DFT results

| Crystal | Space group | Functional | Volume-normalised absorption cross-section of a small spherical particle in water over 400–700 nm [μm²/μm³] | Volume-normalised absorption cross-section of a small spherical particle in water over 700–1350 nm [μm²/μm³] |
|---|---|---|---|---|
| Sr2PtAuN | P4/mmm | r2SCAN meta-GGA | 25 | 12 |